Calculated properties

O3 adsorbed on bare α-quartz SiO2(0001) with siloxane-bridge termination, coverage 0.70 per nm², intact / r2SCAN+rVV10 / E_def,surf: 0.00 eV / E_def(adsorbate): 0.00 eV / interaction energy of the deformed adsorbate and surface: -0.24 eV / non-local van der Waals contribution to the adsorption energy: -0.12 eV / zero-point energy change upon adsorption (ΔZPE): 0.03 eV / top harmonic vibrational wavenumber of the adsorbate: 1241 1/cm